| Compound | System | Theory | Remark | Binding energy of the Mo 3d5/2 photoemission line (zero at the Fermi level, calibrated using one measured line) [eV] | ΔBE(Mo 3d5/2) vs. the substrate peak [eV] | Mo 3d5/2 XPS shift due to initial-state effects, measured from the substrate's own peak [eV] | Mo 3d5/2 XPS shift due to final-state effects, measured from the substrate's own peak [eV] |
|---|---|---|---|---|---|---|---|
| bare (110)-oriented molybdenum surface | surface Mo atom (bonded to 10 Mo, and to Si of the adsorbate; level with the adsorbate-free surface's top heavy atom) beside intact adsorbed SiCl2, coverage 0.89 per nm² | r²SCAN ΔSCF on r²SCAN+rVV10 geometries | its lab check passed, but had no case like this; at best metastable, as a reacted form is lower | 227.62 | -0.28 | -0.21 | -0.07 |